Calculated properties

Y₂Re₃Ir (R3̄m); r2SCAN; mass density: 13.96 g/cm^3; energy above the lowest-energy combination of other phases: 52 meV per atom; cohesive energy per atom: 6.71 eV/atom; total density of states (TDOS) at EF: 0.90 per eV per atom
CdSnAs₂ (Pbam); PBEsol; mass density: 5.52 g/cm^3; energy above the lowest-energy combination of other phases: 54 meV per atom; total density of states (TDOS) at EF: 0.01 per eV per atom; vs lab value: CdSnAs2 (chalcopyrite, I-42d): density 5.72 g/cm³
Ca₈Mo₇O₂₈(AsO₄) (P4̄); r²SCAN+U; mass density: 4.24 g/cm^3; energy above the lowest-energy combination of other phases: 26 meV per atom; total density of states (TDOS) at EF: 0.24 per eV per atom
Hf₃Ta₂N₆ (P3̄m1); r2SCAN; mass density: 12.20 g/cm^3; energy above the lowest-energy combination of other phases: 194 meV per atom; cohesive energy per atom: 7.29 eV/atom; total density of states (TDOS) at EF: 0.06 per eV per atom
AsTe₂ (C2); r²SCAN+rVV10; mass density: 5.73 g/cm^3; energy above the lowest-energy combination of other phases: 45 meV per atom; cohesive energy per atom: 2.65 eV/atom
Nd₃Cu₂Hf(PO₄)(SO₄)₃(TeO₃)₄ (P1); r²SCAN+U; mass density: 5.26 g/cm^3; energy above the lowest-energy combination of other phases: 26 meV per atom
NiTeO3 (P63); r²SCAN+U; mass density: 5.46 g/cm^3
TlSrPb3V3O12 (P-1); r2SCAN; mass density: 6.15 g/cm^3; energy above the lowest-energy combination of other phases: 15 meV per atom; cohesive energy per atom: 5.27 eV/atom
FeWO₄ (Cmmm); r²SCAN+U; mass density: 7.67 g/cm^3; energy above the lowest-energy combination of other phases: 79 meV per atom; vs lab value: FeWO4 (ferberite, P2/c): density 7.51 g/cm³ (natural mineral)
Y₄Ga₂SiSb (Cmcm); r2SCAN; mass density: 5.37 g/cm^3; energy above the lowest-energy combination of other phases: 46 meV per atom; cohesive energy per atom: 4.60 eV/atom; total density of states (TDOS) at EF: 0.56 per eV per atom
ScTiN₂ (P4/nmm); r2SCAN; mass density: 4.85 g/cm^3; energy above the lowest-energy combination of other phases: 31 meV per atom; cohesive energy per atom: 6.61 eV/atom; total density of states (TDOS) at EF: 0.29 per eV per atom
AlSiAsO₆ (P4₂nm); r2SCAN; mass density: 4.90 g/cm^3; energy above the lowest-energy combination of other phases: 62 meV per atom; cohesive energy per atom: 5.53 eV/atom
Hf₆O (R3̄); r2SCAN; mass density: 13.28 g/cm^3; energy above the lowest-energy combination of other phases: -23 meV per atom; cohesive energy per atom: 6.73 eV/atom; total density of states (TDOS) at EF: 0.26 per eV per atom
KCr₆Te₈ (P3̄); r2SCAN; mass density: 5.70 g/cm^3; energy above the lowest-energy combination of other phases: 36 meV per atom; cohesive energy per atom: 3.16 eV/atom; total density of states (TDOS) at EF: 0.37 per eV per atom
CsThIr4Ge4 (P4mm); r2SCAN; mass density: 10.72 g/cm^3; energy above the lowest-energy combination of other phases: 122 meV per atom; cohesive energy per atom: 5.55 eV/atom; total density of states (TDOS) at EF: 0.61 per eV per atom
Nb₁₅CrC₁₆ (Im3̄m); r2SCAN; mass density: 7.62 g/cm^3; energy above the lowest-energy combination of other phases: 22 meV per atom; cohesive energy per atom: 7.51 eV/atom; total density of states (TDOS) at EF: 0.37 per eV per atom
Rb₂K₂OCl₂ (I4/mmm); r²SCAN+rVV10; mass density: 2.65 g/cm^3; energy above the lowest-energy combination of other phases: 23 meV per atom; cohesive energy per atom: 3.08 eV/atom
BaSrGeO₄ (Pnma); r2SCAN; mass density: 5.11 g/cm^3; cohesive energy per atom: 5.44 eV/atom
HfVS3 (C2/m); r2SCAN; mass density: 5.55 g/cm^3; energy above the lowest-energy combination of other phases: 17 meV per atom; cohesive energy per atom: 5.57 eV/atom
Zr₅Ge₄ (R3); r2SCAN; mass density: 6.77 g/cm^3; energy above the lowest-energy combination of other phases: 138 meV per atom; cohesive energy per atom: 5.67 eV/atom; total density of states (TDOS) at EF: 0.64 per eV per atom
La₄Cu₄O₄SeS₃ (P4mm); r2SCAN; mass density: 6.32 g/cm^3; energy above the lowest-energy combination of other phases: 1 meV per atom; cohesive energy per atom: 5.63 eV/atom
RbTaN₂ (P4/nmm); r²SCAN+rVV10; mass density: 6.90 g/cm^3; cohesive energy per atom: 5.71 eV/atom
PbMgTeO₆ (P4₂nm); r²SCAN+rVV10; mass density: 7.07 g/cm^3; cohesive energy per atom: 4.31 eV/atom
Sr₅Ni₈Co₁₀O₃₆ (P1̄); r²SCAN+U; mass density: 4.85 g/cm^3; energy above the lowest-energy combination of other phases: 23 meV per atom
Cu2Zn2Ge3I12 (C2/m); r²SCAN+rVV10; mass density: 5.15 g/cm^3; energy above the lowest-energy combination of other phases: 17 meV per atom; cohesive energy per atom: 2.55 eV/atom
epsilon-Bi₂O₃ (Pccn); r2SCAN; mass density: 8.51 g/cm^3; energy above the lowest-energy combination of other phases: -40 meV per atom; cohesive energy per atom: 3.90 eV/atom; vs lab value: Bi2O3 (P21/c): cohesive energy 3.61 eV per atom (heats of formation); Bi2O3 (α (bismite), P21/c): density 9.371 g/cm³ (X-ray)
AgBi₄S₇ (P3̄m1); r²SCAN+rVV10; mass density: 6.58 g/cm^3; energy above the lowest-energy combination of other phases: 60 meV per atom; cohesive energy per atom: 3.24 eV/atom; total density of states (TDOS) at EF: 0.40 per eV per atom
MgBe₂Ga₂N₄ (P3̄m1); r2SCAN; mass density: 4.75 g/cm^3; cohesive energy per atom: 4.65 eV/atom
Ta₂O₅ (C2/c); r2SCAN; mass density: 8.70 g/cm^3; energy above the lowest-energy combination of other phases: -107 meV per atom; cohesive energy per atom: 7.39 eV/atom; vs lab value: Ta2O5 (phase not stated): density 8.2 g/cm³ (printed as specific gravity); Ta2O5 (rhombic): cohesive energy 7.1745 eV per atom (0 K)
Cs₂La₂AsS₂ (R3̄m); optB86b-vdW; mass density: 4.29 g/cm^3; energy above the lowest-energy combination of other phases: 29 meV per atom; total density of states (TDOS) at EF: 0.34 per eV per atom
Nb₇Pd₄Pt₁₂Au₄ (Cm); r2SCAN; mass density: 16.20 g/cm^3; energy above the lowest-energy combination of other phases: 36 meV per atom; cohesive energy per atom: 5.88 eV/atom; total density of states (TDOS) at EF: 0.55 per eV per atom
U(HPO₃)₂ (P3̄m1); r²SCAN+rVV10; mass density: 4.44 g/cm^3; energy above the lowest-energy combination of other phases: 7 meV per atom; cohesive energy per atom: 5.44 eV/atom